Computed values

compound, space group, case, functional, result
ordered Ge0.75Si1.25C, "Pm, #6", -, PBE, density of states within about 0.4 eV of the Fermi energy 0.179 states/eV per atom
ordered Ta0.5Nb0.5C, "P4/mmm, #123", -, r²SCAN, density of states within about 0.4 eV of the Fermi energy 0.327 states/eV per atom
Ti3LiS6, "P-3m1, #164", "selenium atom occupying a sulfur lattice site (Se_S) (site 2 of 3), 1 out of 18", GFN1-xTB (tight binding), density of states within about 0.4 eV of the Fermi energy 0.796 states/eV per atom
VNb4Ta3C6N2, "Cm, #8", -, PBEsol, density of states within about 0.4 eV of the Fermi energy 0.649 states/eV per atom; excess enthalpy over a mechanical mixture of Cm Ta3Nb4VN8 and Cm Ta3Nb4VC8 -7.575 meV atom⁻¹
FePtSb, P-62m, -, LDA, density of states within about 0.4 eV of the Fermi energy 1.211 states/eV per atom; spin polarization near the Fermi level -60.89 %; largest single-site spin moment (m_max) 2.451 μB
Ru9Rh, P-6m2, "Pd substituting for Ru (site 4 of 5), 11.1% Pd", PBEsol, density of states within about 0.4 eV of the Fermi energy 0.918 states/eV per atom
LaB6 (lanthanum hexaboride), "Pm-3m, #221", "yttrium atom occupying a lanthanum lattice site (Y_La), 1 out of 8", PBEsol, density of states within about 0.4 eV of the Fermi energy 0.130 states/eV per atom
Ag3Co3Fe2, "P4mm, #99", -, r²SCAN, density of states within about 0.4 eV of the Fermi energy 0.651 states/eV per atom; spin polarization near the Fermi level -63.67 %; largest single-site spin moment (m_max) 3.123 μB
AgCuAl3, P3m1, "Li substituting for Ag, 1 in 6", WC, density of states within about 0.4 eV of the Fermi energy 0.303 states/eV per atom
SnTaSe4, "P-3m1, #164", "antimony atom occupying a tin lattice site (Sb_Sn), 1 out of 4", LDA, density of states within about 0.4 eV of the Fermi energy 0.396 states/eV per atom
fluorite-type CuAl2, -, -, PBEsol, density of states within about 0.4 eV of the Fermi energy 0.298 states/eV per atom
α-Ta2C, P-3m1, "P substituting for C, 1 in 9", PBE, density of states within about 0.4 eV of the Fermi energy 0.320 states/eV per atom
ordered Sn0.1Ge0.9, "R3m, #160", "neutral antisite tin on the germanium sublattice (Sn_Ge) (site 3 of 9), 30-site supercell", PBE, density of states within about 0.4 eV of the Fermi energy 0.055 states/eV per atom
Ti2CN, Pmmm, "Zr substituting for Ti (next to 6 N), 8.33% Zr", PBEsol, density of states within about 0.4 eV of the Fermi energy 0.311 states/eV per atom
MoW2Si6, "Fmmm, #69", "neutral vacant silicon site (Va_Si) (next to 3 Mo, 5 Si and 2 W), 27-site supercell", LDA, density of states within about 0.4 eV of the Fermi energy 0.350 states/eV per atom
Rh3Pt5, "I4/mmm, #139", "(001) biaxial strain, ε∥ = -0.5%", LDA, density of states within about 0.4 eV of the Fermi energy 1.564 states/eV per atom
NbWSe2Te2, "P3m1, #156", -, vdW-DF2, density of states within about 0.4 eV of the Fermi energy 0.464 states/eV per atom
WGeSi, I4mm, -, PBE, density of states within about 0.4 eV of the Fermi energy 0.201 states/eV per atom
NiSi (nickel monosilicide), "Pmmn, #59", "zinc atom occupying a nickel lattice site (Zn_Ni), 25% Zn-doped, under +0.75% (001) epitaxial strain", LDA (VWN), density of states within about 0.4 eV of the Fermi energy 0.384 states/eV per atom
NiCo, "R-3m, #166", "neutral antisite cobalt on the nickel sublattice (Co_Ni), 32-site supercell", LDA, density of states within about 0.4 eV of the Fermi energy 1.296 states/eV per atom; spin polarization near the Fermi level -57.67 %; net spin magnetisation per cell 36.12 μB; largest single-site spin moment (m_max) 1.587 μB
Al7CuLa2, "P4mm, #99", -, PBEsol, density of states within about 0.4 eV of the Fermi energy 0.395 states/eV per atom
NiPd2PtGe4, "Pm, #6", "arsenic atom occupying a germanium lattice site (As_Ge) (next to 2 Ni, 3 Pd and 1 Pt), dopant: As, 6.25%", PBE, density of states within about 0.4 eV of the Fermi energy 0.344 states/eV per atom
In2CuAgPd3Ni, "Pm, #6", -, r²SCAN, density of states within about 0.4 eV of the Fermi energy 0.426 states/eV per atom; excess enthalpy over a mechanical mixture of Pm Ni4AgCuIn2 and Pm Pd4AgCuIn2 14.62 meV atom⁻¹
tetragonal iron telluride, -, "neutral vacant iron site (Va_Fe), 32-site supercell", rVV10, density of states within about 0.4 eV of the Fermi energy 0.759 states/eV per atom; spin polarization near the Fermi level 6.19 %; largest single-site spin moment (m_max) 2.175 μB